Computed values

crystal, case, method, electron affinity [eV]
InP, "(100)-oriented film, thickness ~14 Å, Sb replacing the outermost P atoms", vdW-DF3-opt2, 4.2